DFT results

Formula	Symmetry	System	Theory	Remark	Result
GeHf₃SiTa	C2, monoclinic	-	HSE03+SOC	-	theoretical band gap 0.00 eV
Li6MoO6	R-3	-	r2SCAN meta-GGA	-	volume 9.3 Å³/atom
ordered Ga₀.₂Al₀.₈As₀.₄Sb₀.₆	I-4m2, tetragonal	-	r2SCAN+D4	doubtful	electron effective mass 0.27 m_e
PbPtTi	F-43m, cubic	-	r2SCAN0	-	theoretical smallest direct gap 2.901 eV
AsBiPbRb₂Sn	P3m1, trigonal	P3m1 ordering, 0% unlike pairs	GW (G₀W₀@r2SCAN)	-	theoretical band gap 0.41 eV
AgGaSe₄Zn₂	Pm, monoclinic	-	DFT (PBEsol)	-	lattice constant a 6.687 Å; lattice constant b 3.991 Å; lattice constant c 7.056 Å; density 5.505 g/cm³; mean distance to the nearest neighbour 2.428 Å; β of the conventional cell 90.09 °
ordered Ba₂Al₀.₅In₀.₅SnBi	Pm, monoclinic	-	r2SCAN meta-GGA	-	density of states within about 0.2 eV of the Fermi level 0.106 states/eV per atom
BaRh₃Sn₂	P6/mmm, hexagonal	(11-20)-plane biaxial strain: -1%	r2SCAN meta-GGA	-	theoretical band gap 0.00 eV